DFT results

Er1 Pd1 Sn1 in P-62m | DFT (r2SCAN) | shear elastic modulus 48.5 GPa | Young's modulus 126 GPa | ν 0.30 | D_calc 10.3 g/cc | bulk modulus (K) 107 GPa | universal elastic anisotropy index 0.49
In1 O3 Sc1 in P6₃/mmc | DFT (r2SCAN) | VB1–VB2 splitting 0.03 eV
Pt1 Rh1 W1 in I4mm | DFT (r2SCAN) | W 5d orbital occupancy per atom 4.9 | EF-referenced center of mass of the occupied W 5d partial DOS -3.37 eV | Rh 4d orbital occupancy per atom 8.2 | EF-referenced center of mass of the occupied Rh 4d partial DOS -2.97 eV | Pt 5d orbital occupancy per atom 8.8 | EF-referenced center of mass of the occupied Pt 5d partial DOS -4.09 eV
Bi2 Ga1 Sr1 in P4/nmm | r²SCAN+rVV10 | L* value 79 | CIELAB a* -1 | b* value -3 | chroma (C*ab) 3
Pd3Bi2Se2 in I213 | DFT (r2SCAN) | Pd 4d partial density of states at the Fermi level per eV per Pd atom 0.13 | Bi 6s partial density of states at the Fermi level per eV per Bi atom 0.021 | Bi 6p partial density of states at the Fermi level per eV per Bi atom 0.42 | Se 4p partial density of states at the Fermi level per eV per Se atom 0.18
La2 O1 Sc2 in P4/mmm | DFT (r2SCAN) | σ_abs/V for a small spherical nanoparticle in water at λ = 400–700 nm 21 μm²/μm³ | σ_abs/V for a small spherical nanoparticle in water at λ = 700–1350 nm 5.5 μm²/μm³
Ir1 Rh1 Ti2 in Fm-3m | DFT (r2SCAN) | density of states at the Fermi level 0.90 per eV per atom
N1 Pt2 Sr6 in P2₁/c | DFT (r2SCAN) | dNN(Sr–N) 2.55 angstrom | dNN(Sr–Pt) 3.04 angstrom